Within DFT-r2SCAN, the (01-12) surface of CaGaGeH (space group P3m1) (remark: may be polar) is found to have an E_surf of 0.9 J m⁻².

a (102)-oriented Mn₅Ge surface (space group P1̄) was studied in DFT-r2SCAN, where its E_surf equals 1.3 J m⁻².

Within DFT-r2SCAN, a (211)-oriented aluminate sodalite Al₆Sr₄O₁₂S surface is found to have an E_surf of 1.4 J m⁻².

a (201)-oriented Zr₃S₄ surface (space group Cmmm) was studied in DFT-r2SCAN, where its E_surf equals 0.6 J m⁻².

a (001)-oriented Cu₂Te₃ surface (space group C2/m) was studied in r²SCAN+rVV10, where its E_surf equals 0.3 J m⁻².

Within r²SCAN+rVV10, a (130)-oriented AuLaBaS₃ surface (space group Cmcm) is found to have an E_surf of 0.6 J m⁻².

Within DFT-r2SCAN, the (211) surface of tetragonal Fe2B (space group I4/mcm) is found to have an E_surf of 2.6 J m⁻².

Within DFT-r2SCAN, the (010) surface of Mn2Rh (space group Cmcm) is found to have an E_surf of 2.0 J m⁻².

Within DFT-r2SCAN, a (010)-oriented TaTiSi surface (space group Fddd) is found to have an E_surf of 2.5 J m⁻².

a (001)-oriented Ni₅Fe₄ surface (space group I4/mmm) was studied in DFT-r2SCAN, where its E_surf equals 2.4 J m⁻².

Within DFT-r2SCAN, a (100)-oriented Ba₂O₃H₂ surface (space group C2/m) is found to have an E_surf of 0.5 J m⁻².

a (101̄7)-oriented ilmenite-type TiCdO₃ surface was studied in DFT-r2SCAN, where its E_surf equals 0.9 J m⁻².

Within DFT-r2SCAN, the (31-1) surface of Sb2(SeO3)2(SeO4) (space group C2/c) is found to have an E_surf of 0.2 J m⁻².

a (101)-oriented rutile IrO₂ surface was studied in DFT-r2SCAN, where its E_surf equals 2.0 J m⁻².

Within DFT-r2SCAN, a (101̄4)-oriented Y₂CSe surface (space group R3̄m) is found to have an E_surf of 0.8 J m⁻².

Within DFT-r2SCAN, a (0001)-oriented Ti₃C₂H surface (space group P3̄m1) is found to have an E_surf of 1.1 J m⁻².

a (331)-oriented AuSr₂Sb surface (space group Fm3̄m) was studied in r²SCAN+rVV10, where its E_surf equals 0.7 J m⁻².

Within DFT-r2SCAN, a (312)-oriented ordered TiGe₀.₂₅Si₁.₇₅ surface (space group I2₁2₁2₁) is found to have an E_surf of 1.8 J m⁻².

Within DFT-r2SCAN, a (121)-oriented ordered BeSn₀.₅Ge₀.₅P₂ surface (space group I4̄) is found to have an E_surf of 1.1 J m⁻².

Within DFT-r2SCAN, a (110)-oriented Bi₆Rh₇Ca₄ surface (space group Im3̄m) is found to have an E_surf of 1.1 J m⁻².

Within DFT-r2SCAN, a (111)-oriented Heusler SnMnPd₂ surface is found to have an E_surf of 1.3 J m⁻².

The (100) surface of K2AuP (space group Cmcm) was studied in r²SCAN+rVV10, where its E_surf equals 0.4 J m⁻².

a (213)-oriented WZrO₄ surface (space group I4₁/amd) was studied in DFT-r2SCAN (remark: perhaps lowered by a distortion), where its E_surf equals 1.2 J m⁻².

Within DFT-r2SCAN, the (100) surface of AgAsSe (space group Pnma) is found to have an E_surf of 0.2 J m⁻².